Relaxed structures from a DFT study of a free-standing (210) film of 8 cation layers cut from antipolar orthorhombic (Pbca) Hf0.5Zr0.5O2; indexed on a 10.0 × 5.2 × 5.1 Å cell, Hf and Zr in alternate planes, with 3 H2O taken up on each face per 73 Å² cell

They can include metastable forms, forms that only their symmetry keeps from distorting, and reference structures, such as a clean host or a free molecule. Many lattices were held, and may come from another functional. Learned potentials proposed many of the starting structures, and made any amorphous part.

A film (12 H, 16 Hf, 70 O and 16 Zr atoms), relaxed in r2SCAN+rVV10:
114
Lattice="5.0634 0 0 0 14.4991 0 0 0 32" pbc="T T F"
H 1.898 5.582 7.015
H 1.053 12.697 6.993
H 1.519 0.554 7.625
O 1.096 13.167 7.826
O 1.714 1.453 7.941
O 1.782 5.948 7.891
H 4.072 0.69 8.679
H 4.392 3.646 8.705
H 3.148 7.57 8.751
O 0.005 3.752 9.387
O 4.399 1.029 9.52
O 3.058 8.169 9.503
O 0.013 10.745 9.639
O 2.478 10.917 9.561
O 2.483 3.583 9.741
Zr 1.212 12.545 9.732
Hf 1.324 1.875 9.812
Zr 1.419 5.42 9.774
Hf 1.302 9.262 10.069
O 0.528 7.287 10.213
O 1.956 14.434 10.326
O 4.441 12.976 10.703
O 3.188 5.755 10.759
Zr 3.778 11.052 11.243
Zr 3.817 3.729 11.322
Hf 3.759 0.261 11.431
Hf 3.856 7.529 11.466
O 0.023 1.979 11.626
O 2.562 2.014 11.671
O 0.606 4.809 11.658
O 2.547 9.227 11.703
O 0.003 9.312 11.712
O 1.921 12.044 11.727
O 3.128 4.356 13.144
O 2.509 7.124 13.104
O 0.015 14.375 13.087
O 5.04 7.028 13.171
O 4.439 11.62 13.165
O 2.552 14.286 13.18
Zr 1.286 1.612 13.338
Zr 1.245 8.868 13.437
Hf 1.274 5.361 13.504
Hf 1.242 12.622 13.519
O 0.6 3.429 14.023
O 1.897 10.673 14.082
O 3.185 1.932 14.393
O 4.387 9.16 14.406
Zr 3.817 14.482 14.917
Zr 3.771 7.224 14.958
Hf 3.809 3.737 15.067
Hf 3.783 11.007 15.062
O 0.001 5.539 15.243
O 2.524 12.798 15.247
O 0.667 0.978 15.285
O 2.529 5.446 15.318
O 1.85 8.194 15.32
O 5.053 12.716 15.345
O 2.508 3.342 16.734
O 0.022 10.57 16.711
O 3.167 0.602 16.77
O 5.037 3.249 16.805
O 4.425 7.82 16.801
O 2.549 10.487 16.806
Zr 1.244 5.085 17
Zr 1.277 12.312 17.006
Hf 1.284 1.588 17.12
Hf 1.24 8.83 17.161
O 1.906 6.885 17.677
O 0.632 14.157 17.667
O 4.418 5.392 18.035
O 3.193 12.644 17.989
Zr 3.777 3.454 18.565
Zr 3.817 10.689 18.554
Hf 3.812 14.452 18.64
Hf 3.772 7.204 18.732
O 5.06 1.761 18.878
O 1.891 4.442 18.941
O 2.524 8.999 18.874
O 0.652 11.674 18.925
O 2.528 1.66 18.953
O 5.06 8.906 18.97
O 4.477 4.01 20.414
O 2.507 6.769 20.384
O 5.046 6.8 20.433
O 3.109 11.252 20.352
O 2.503 14.05 20.359
O 5.044 13.969 20.355
Zr 1.198 1.286 20.605
Zr 1.305 8.547 20.637
Hf 1.244 5.084 20.759
Hf 1.28 12.261 20.829
O 1.888 3.064 21.303
O 0.603 10.339 21.365
O 3.135 8.884 21.744
O 4.481 1.545 21.824
Zr 3.749 14.034 22.027
Hf 3.652 3.403 22.268
O 2.589 5.213 22.338
Zr 3.736 6.93 22.282
Hf 3.849 10.769 22.311
O 5.032 12.537 22.429
O 2.56 12.369 22.504
O 1.948 0.62 22.588
O 0.715 7.734 22.565
O 0.023 4.993 22.676
H 1.934 1.269 23.307
H 0.691 5.083 23.367
H 1.026 8.094 23.404
O 3.271 2.802 24.126
O 3.387 7.398 24.151
O 3.962 10.137 24.205
H 3.573 8.311 24.443
H 3.086 3.224 24.964
H 4.08 10.647 25.007

A film (12 H, 16 Hf, 70 O and 16 Zr atoms), relaxed in r2SCAN+rVV10:
114
Lattice="5.0634 0 0 0 14.4991 0 0 0 31.8" pbc="T T F"
H 2.299 5.757 6.997
H 2.019 2.036 7.083
H 1.334 14.143 7.397
O 1.732 1.396 7.737
O 1.081 13.238 7.675
O 1.896 6.15 7.773
H 3.981 0.747 8.475
H 2.929 7.482 8.61
H 3.214 10.808 8.561
O 2.496 10.908 9.201
O 4.391 0.978 9.316
O 0.059 3.712 9.306
O 3.023 8.186 9.286
O 2.518 3.58 9.444
Zr 1.333 5.284 9.53
O 0.011 10.731 9.471
Zr 1.119 12.653 9.521
Hf 1.26 1.97 9.617
Hf 1.233 9.159 9.886
O 0.484 7.276 9.99
O 1.901 14.453 10.151
O 4.366 12.963 10.491
O 3.122 5.742 10.573
Zr 3.84 3.751 11.015
Zr 3.784 11.041 11.135
Hf 3.73 0.291 11.218
Hf 3.823 7.48 11.253
O 2.531 2.049 11.428
O 5.059 1.971 11.45
O 0.574 4.883 11.498
O 2.521 9.229 11.473
O 5.039 9.284 11.532
O 1.902 11.976 11.467
O 3.141 4.354 12.943
O 2.508 7.14 12.915
O 0.015 14.354 12.865
O 5.035 7.043 12.987
O 4.455 11.615 12.955
O 2.549 14.272 12.955
Zr 1.28 1.615 13.124
Zr 1.239 8.86 13.247
Hf 1.295 5.36 13.3
Hf 1.264 12.62 13.305
O 0.624 3.422 13.835
O 1.922 10.678 13.854
O 3.198 1.914 14.167
O 4.4 9.177 14.222
Zr 3.828 14.484 14.703
Hf 3.815 3.74 14.827
Zr 3.783 7.218 14.758
Hf 3.787 11.003 14.892
O 0.017 5.537 15.042
O 2.539 12.797 15.034
O 0.675 0.967 15.071
O 2.551 5.459 15.132
O 1.86 8.208 15.124
O 0.012 12.701 15.118
O 2.52 3.336 16.515
O 0.032 10.576 16.521
O 3.176 0.596 16.558
O 5.049 3.247 16.601
O 4.435 7.823 16.603
O 2.559 10.488 16.603
Zr 1.255 5.079 16.789
Zr 1.286 12.318 16.808
Hf 1.291 1.593 16.907
Hf 1.247 8.824 16.966
O 1.911 6.886 17.48
O 0.636 14.155 17.455
O 4.429 5.393 17.836
O 3.203 12.642 17.78
Zr 3.788 3.454 18.35
Zr 3.826 10.689 18.36
Hf 3.818 14.456 18.433
Hf 3.778 7.2 18.531
O 2.532 1.66 18.74
O 0.003 1.757 18.669
O 1.904 4.44 18.734
O 2.53 9.003 18.676
O 0.664 11.678 18.724
O 0.001 8.907 18.775
O 5.05 13.969 20.148
O 4.487 4.003 20.207
O 2.513 6.771 20.183
O 5.052 6.799 20.234
O 3.12 11.258 20.152
O 2.51 14.052 20.152
Zr 1.204 1.288 20.396
Zr 1.31 8.546 20.438
Hf 1.251 5.081 20.55
Hf 1.288 12.264 20.629
O 1.896 3.062 21.098
O 0.61 10.342 21.163
O 3.139 8.886 21.546
O 4.49 1.543 21.623
Zr 3.756 14.036 21.822
Hf 3.66 3.403 22.063
O 2.595 5.211 22.132
Zr 3.742 6.93 22.083
Hf 3.858 10.77 22.112
O 5.04 12.54 22.227
O 2.568 12.37 22.304
O 1.953 0.619 22.379
O 0.719 7.738 22.366
O 0.03 4.994 22.471
H 1.93 1.264 23.1
H 0.699 5.081 23.161
H 1.025 8.102 23.204
O 3.286 2.807 23.924
O 3.396 7.393 23.954
O 3.987 10.135 24.005
H 3.587 8.303 24.249
H 3.109 3.233 24.762
H 4.149 10.638 24.803

A film (12 H, 16 Hf, 70 O and 16 Zr atoms), relaxed in r2SCAN+rVV10:
114
Lattice="5.0634 0 0 0 14.4991 0 0 0 32.1" pbc="T T F"
H 1.682 5.865 7.019
H 2.147 1.991 7.393
H 1.239 14.179 7.681
O 1.533 1.516 7.954
O 1.766 5.901 7.969
O 0.988 13.29 7.99
H 4.285 0.438 8.798
H 4.4 3.635 8.789
H 3.151 7.545 8.83
O 5.059 3.741 9.485
O 4.412 0.985 9.584
O 3.049 8.14 9.582
O 2.47 10.879 9.631
O 5.062 10.715 9.708
O 2.482 3.543 9.814
Zr 1.19 12.507 9.766
Hf 1.322 1.835 9.927
Zr 1.413 5.397 9.851
Hf 1.291 9.238 10.14
O 0.515 7.261 10.289
O 1.968 14.431 10.395
O 3.18 5.731 10.834
O 4.435 12.958 10.78
Zr 3.763 11.038 11.309
Zr 3.81 3.718 11.4
Hf 3.753 0.231 11.508
Hf 3.848 7.513 11.543
O 0.018 1.968 11.692
O 0.607 4.797 11.732
O 2.559 1.999 11.754
O 2.536 9.208 11.777
O 5.057 9.291 11.786
O 1.927 12.054 11.792
O 3.122 4.344 13.224
O 5.032 7.011 13.249
O 2.502 7.108 13.181
O 4.438 11.603 13.238
O 0.011 14.364 13.165
O 2.547 14.276 13.261
Zr 1.282 1.599 13.425
Zr 1.237 8.854 13.51
Hf 1.268 5.349 13.584
Hf 1.238 12.604 13.583
O 0.591 3.416 14.098
O 1.895 10.659 14.15
O 3.177 1.92 14.473
O 4.381 9.145 14.482
Zr 3.765 7.212 15.038
Zr 3.811 14.465 14.996
Hf 3.803 3.725 15.147
Hf 3.779 10.995 15.134
O 5.058 5.526 15.322
O 2.518 12.782 15.321
O 0.659 0.969 15.365
O 2.523 5.433 15.396
O 1.844 8.182 15.396
O 5.048 12.705 15.419
O 3.16 0.588 16.848
O 2.502 3.331 16.812
O 0.017 10.559 16.786
O 5.032 3.237 16.884
O 4.421 7.808 16.879
O 2.545 10.476 16.882
Zr 1.238 5.074 17.079
Zr 1.272 12.301 17.079
Hf 1.278 1.576 17.201
Hf 1.236 8.82 17.237
O 0.625 14.145 17.744
O 1.902 6.874 17.754
O 4.412 5.38 18.114
O 3.186 12.633 18.067
Zr 3.772 3.442 18.643
Zr 3.812 10.679 18.629
Hf 3.807 14.44 18.719
Hf 3.768 7.193 18.81
O 2.523 1.649 19.032
O 5.055 1.75 18.958
O 1.886 4.431 19.02
O 5.055 8.895 19.047
O 2.519 8.988 18.951
O 0.646 11.664 19.001
O 3.104 11.241 20.429
O 2.498 14.04 20.439
O 5.039 13.959 20.434
O 4.472 3.999 20.492
O 2.502 6.76 20.462
O 5.041 6.79 20.511
Zr 1.193 1.277 20.685
Zr 1.3 8.538 20.713
Hf 1.239 5.075 20.837
Hf 1.276 12.25 20.904
O 1.884 3.054 21.382
O 0.598 10.329 21.441
O 3.128 8.874 21.823
O 4.477 1.535 21.904
Zr 3.744 14.023 22.107
Hf 3.647 3.394 22.347
O 2.584 5.203 22.416
Zr 3.731 6.922 22.361
Hf 3.845 10.759 22.388
O 5.028 12.525 22.506
O 0.709 7.726 22.643
O 2.556 12.358 22.582
O 1.944 0.611 22.669
O 0.019 4.984 22.754
H 1.931 1.259 23.387
H 0.687 5.074 23.445
H 1.019 8.088 23.481
O 3.269 2.795 24.206
O 3.383 7.386 24.231
O 3.964 10.123 24.282
H 3.571 8.298 24.524
H 3.083 3.222 25.042
H 4.113 10.628 25.081

A film (12 H, 16 Hf, 70 O and 16 Zr atoms), relaxed in r2SCAN+rVV10:
114
Lattice="5.0634 0 0 0 14.4991 0 0 0 31.9" pbc="T T F"
H 1.903 5.566 7.009
H 1.059 12.691 6.991
H 1.522 0.547 7.622
O 1.1 13.163 7.823
O 1.718 1.445 7.939
O 1.783 5.938 7.882
H 4.077 0.68 8.678
H 4.398 3.636 8.697
H 3.148 7.564 8.739
O 0.008 3.744 9.381
O 4.403 1.022 9.519
O 3.063 8.165 9.49
O 0.018 10.742 9.632
O 2.483 10.914 9.555
O 2.486 3.576 9.736
Zr 1.217 12.542 9.729
Hf 1.328 1.867 9.81
Zr 1.422 5.413 9.766
Hf 1.307 9.259 10.06
O 0.533 7.283 10.201
O 1.961 14.428 10.325
O 3.192 5.75 10.749
O 4.445 12.972 10.7
Zr 3.783 11.049 11.238
Zr 3.821 3.722 11.314
Hf 3.764 0.255 11.433
Hf 3.861 7.525 11.451
O 0.027 1.972 11.623
O 0.609 4.803 11.65
O 2.567 2.007 11.669
O 2.552 9.222 11.694
O 0.008 9.307 11.702
O 1.926 12.039 11.725
O 3.132 4.352 13.136
O 2.514 7.119 13.093
O 0.02 14.368 13.085
O 5.046 7.023 13.155
O 4.447 11.614 13.161
O 2.558 14.279 13.183
Zr 1.29 1.603 13.336
Zr 1.25 8.868 13.428
Hf 1.277 5.351 13.497
Hf 1.248 12.62 13.519
O 0.605 3.421 14.015
O 1.906 10.669 14.079
O 3.194 1.924 14.389
O 4.395 9.156 14.395
Zr 3.774 7.211 14.926
Zr 3.821 14.481 14.93
Hf 3.813 3.733 15.058
Hf 3.792 11.004 15.056
O 0.004 5.536 15.228
O 0.674 0.965 15.284
O 2.531 5.441 15.312
O 1.86 8.196 15.308
O 5.06 12.713 15.342
O 2.532 12.79 15.252
O 2.502 3.325 16.71
O 0.034 10.574 16.709
O 3.168 0.585 16.788
O 5.037 3.235 16.789
O 4.433 7.829 16.772
O 2.564 10.488 16.813
Zr 1.25 5.066 17.005
Zr 1.286 12.321 17.011
Hf 1.281 1.569 17.125
Hf 1.253 8.84 17.148
O 1.911 6.89 17.66
O 0.624 14.145 17.677
O 4.407 5.386 17.992
O 3.183 12.645 18.028
Zr 3.764 3.431 18.532
Hf 3.781 7.202 18.648
Zr 3.832 10.693 18.555
Hf 3.813 14.457 18.691
O 0.001 1.749 18.868
O 1.885 4.437 18.928
O 0.011 8.903 18.948
O 2.539 8.987 18.876
O 0.643 11.69 18.93
O 2.523 1.664 18.959
O 4.497 3.992 20.338
O 2.544 6.737 20.371
O 0.021 6.812 20.375
O 3.086 11.187 20.363
O 5.052 13.989 20.401
O 2.505 14.072 20.409
Zr 1.199 1.314 20.629
Zr 1.332 8.581 20.64
Hf 1.25 5.043 20.825
Hf 1.303 12.289 20.823
O 1.929 3.096 21.346
O 0.583 10.336 21.3
O 4.463 1.615 21.74
O 3.088 8.82 21.862
Zr 3.835 6.827 22.039
Zr 3.779 14.054 22.133
Hf 3.763 3.531 22.241
Hf 3.868 10.765 22.307
O 2.572 5.279 22.424
O 5.054 12.498 22.41
O 5.036 5.112 22.507
O 2.579 12.35 22.526
O 0.562 7.885 22.604
O 1.908 0.633 22.669
H 2.056 1.394 23.251
H 0.471 8.589 23.274
H 0.349 0.201 24.076
O 3.547 2.676 24.115
O 4.373 9.988 24.094
O 4.445 0.22 24.182
H 4.18 1.189 24.28
H 4.76 10.467 24.828
H 3.317 3.163 24.909
